Computed values

compound, case, functional, max. bond angle N-Sn-N [deg]
gaseous Sn(iPr)(NMe2)3⁺, "doublet, cation of: tris(dimethylamido)(isopropyl)tin", ωB97X-D3(BJ), 110